First-principles data

When an iron atom occupying a manganese lattice site (Fe$_{\mathrm{Mn}}$) in Ag$_{3}$MnSe$_{4}$ in I$\bar{4}$2m, tetragonal (1 in 4) is calculated with DFT (r2SCAN), the ΔE$_{sub}$ is 0.59 eV.

When a copper atom occupying a palladium lattice site (Cu$_{\mathrm{Pd}}$) (site 2 of 4) in Pd$_{9}$Y$_{2}$La in P4/mmm, tetragonal (1 in 18) is calculated with r²SCAN+rVV10, the ΔE$_{sub}$ is 0.62 eV.

When a nickel atom occupying a tungsten lattice site (Ni$_{\mathrm{W}}$) in 2H-WSe$_{2}$ (1 in 18) is calculated with BEEF-vdW (remark: doubtful: it includes the strain energy of another functional's geometry), the ΔE$_{sub}$ is 3.40 eV.

We ran BLYP on a sulfur atom occupying a tellurium lattice site (S$_{\mathrm{Te}}$) (site 4 of 6) in HgCdTe$_{2}$ in P3m1, trigonal (1 in 24) (remark: doubtful: it includes the strain energy of another functional's geometry) and found that its ΔE$_{sub}$ is 0.12 eV.

We ran DFT (PBEsol) on a palladium atom occupying an yttrium lattice site (Pd$_{\mathrm{Y}}$) (15-fold site) in Y$_{5}$Si$_{3}$ in P6$_{3}$/mcm, hexagonal (1 in 20) and found that its ΔE$_{sub}$ is 1.31 eV.

We ran DFT (PBEsol) on a niobium atom occupying a hafnium lattice site (Nb$_{\mathrm{Hf}}$) in Ti$_{5}$HfN$_{5}$ in C2/m, monoclinic (1 in 4) and found that its ΔE$_{sub}$ is 1.13 eV.

We ran PET-OMAD-S (machine-learned potential) on an iodine atom occupying a sulfur lattice site (I$_{\mathrm{S}}$) in a sheet of BiInS (1 in 12) and found that its ΔE$_{sub}$ is 0.24 eV.

When Si substituting for O (site 3 of 5) in monoclinic Y2O3 in C2/m (1 in 27) is calculated with DFT (r2SCAN), the ΔE$_{sub}$ is 10.55 eV.